r²SCAN+DMFT at 600 K with a fixed double counting, paramagnetic predicts that V3B4 (Immm) has a paramagnet's gap by DMFT of 0.0 eV, a mass enhancement by DMFT of 1.18, an electronic heat capacity coefficient γ by DMFT, per formula unit of 7.0 mJ/(mol K²), an instantaneous local moment by DMFT of 1.75 μB and a lasting local moment by DMFT of 0.12 μB.
PBEsol+DMFT at 600 K with a fixed double counting, paramagnetic predicts that CoPd2Au2 (I4/mmm) (double counting: fixed, bands: pbesol, kelvin: 600) has a paramagnet's gap by DMFT of 0.0 eV, a paramagnet's largest lasting local moment along one axis by DMFT of 1.89 μB and a largest instantaneous local moment along one axis by DMFT of 2.00 μB.